Computed values

[r2SCAN+rVV10] layered hexagonal (held flat) AlN with Lu on 33.3% of the cation sites, clamped to the wurtzite phase's (0001) plane at +1% biaxial strain, one quasi-random Al32Lu16N48 cell (remark: not checked against measurements): a lattice parameter = 3.344 Å, unit-cell edge c = 4.633 Å
[PBEsol] perovskite-type SrTiO3 in which hafnium replaces 2 of the titanium atoms in 8 formula units, monoclinic Cc, single special quasirandom structure at zero stress, pseudocubic axes a ≤ b ≤ c (remark: not checked against measurements; functionals give different space groups): unit cell parameter a = 3.937 Å, lattice parameter b = 3.937 Å, cell parameter along the c axis = 3.955 Å, volume per f.u. = 61.31 Å3, mean interoctahedral B–X–B bond angle = 165.7 °, largest departure of a unit-cell angle from 90° = 0.2 °
[r²SCAN] wurtzite Al0.75Sc0.25N with Gd on 2.08% of the cation sites, stress-free, one quasi-random Al35Sc12GdN48 cell (remark: not checked against measurements): a lattice parameter = 3.236 Å, unit-cell edge c = 5.034 Å
[LDA] Be and Ge co-doped wurtzite AlN (8.33% and 8.33% of cation sites, respectively), fully relaxed, single Al40Be4Ge4N48 SQS (remark: not checked against measurements): a lattice parameter = 3.071 Å, unit-cell edge c = 4.920 Å
[LDA] GaN:Gd (16.7 cat%), layered hexagonal structure with the layers fixed flat, wz (0001) in-plane lattice, ε_∥ = 0%, 1 SQS, Ga40Gd8N48 (remark: not checked against measurements): a lattice parameter = 3.262 Å, unit-cell edge c = 5.129 Å
[PBEsol] vacancy-compensated Mg-doped Pca2₁ ZrO2, Mg on 3.12% of cation sites and vacancies on 1.56% of O sites, (111) film, +2% epitaxial strain, one Zr31MgO63 SQS supercell (remark: not checked against measurements): a lattice parameter = 5.296 Å, lattice constant b = 5.092 Å, unit-cell edge c = 5.107 Å
[r²SCAN] ZB Al0.67Sc0.33N containing 12.5% lutetium (cation basis), fully relaxed, single Al26Sc16Lu6N48 SQS (remark: not checked against measurements): a lattice parameter = 4.628 Å
[LDA] Mg and W co-doped wurtzite GaN (37.5% and 12.5% of cation sites, respectively), fully relaxed, single Ga24Mg18W6N48 SQS (remark: not checked against measurements): a lattice parameter = 3.273 Å, unit-cell edge c = 5.138 Å